| Crystal | System | Theory | Remark | Reaction threshold energy from thermochemistry at 0 K [eV] |
|---|---|---|---|---|
| the gas-phase ion-pair formation e⁻ + B2(OH)4 → B(OH)2⁺ + B(OH)2⁻ + e⁻ | parent molecule: tetrahydroxydiboron | ωB97M-V//ωB97X-D3(BJ) | not checked against measurements | 10.54 |
| electron-impact dissociative attachment of OsOF gas forming OsF and O⁻ | - | CCSD(T)//ωB97X-D3(BJ) | not checked against measurements; some of this molecule's thresholds have a large triples correction; includes a large, rough spin-orbit shift | 4.66 |
| reaction SnH2(OH)2(g) + e⁻ → SnH2(OH)⁺(g) + OH(g) + 2e⁻ | - | CCSD(T)//ωB97X-D3(BJ) | not checked against measurements | 11.50 |
| gas-phase reaction e + Rh(N2) → N2⁺ + Rh + 2e | - | PBE0-D3(BJ)//ωB97X-D3(BJ) | not checked against measurements; a ground state's spin is unsure; an atom's spin-orbit lowering may be too small | 16.61 |
| the gas-phase ion-pair formation e⁻ + TaI2 → TaI⁺ + I⁻ + e⁻ | - | r²SCAN-D4//ωB97X-D3(BJ) | not checked against measurements; a ground state's spin is unsure | 7.89 |
| gas-phase dissociative electron attachment e⁻ + ZrMeCl → ZrCl⁻ + CH3 | - | r²SCAN-D4//ωB97X-D3(BJ) | not checked against measurements; a ground state's spin is unsure | 1.99 |
| gas-phase dissociative ionization e⁻ + MoO2Cl(OiPr) → MoO2Cl + OiPr⁺ (rearranged) + 2 e⁻ | - | ωB97M-V//ωB97X-D3(BJ) | not checked against measurements | 9.76 |
| dissociative electron attachment to gas-phase WCl5(SH) yielding WCl4(SH)⁻ + Cl | - | B2GP-PLYP-D3(BJ)//ωB97X-D3(BJ) | not checked against measurements | -1.06 |
| the gas-phase dissociative ionization e⁻ + SnCl3I → SnCl2I + Cl⁺ + 2 e⁻ | - | PBE0-D3(BJ)//ωB97X-D3(BJ) | not checked against measurements | 16.39 |
| gas-phase electron-impact dissociative ionization e + CHF=CH → CHFC⁺ + H + 2e | parent molecule: 2-fluorovinyl radical | ωB97M-V//ωB97X-D3(BJ) | not checked against measurements | 14.89 |
| gas-phase dissociative ionization e⁻ + ZnMe(hfac) → Zn(hfac) + CH3⁺ + 2 e⁻ | hfac: hexafluoroacetylacetonato | r²SCAN-D4//ωB97X-D3(BJ) | not checked against measurements | 13.11 |
| gas-phase dissociative electron attachment e⁻ + Mo(iPr)Cl5 → Mo(iPr)Cl4⁻ + Cl | - | r²SCAN-D4//ωB97X-D3(BJ) | not checked against measurements | -1.61 |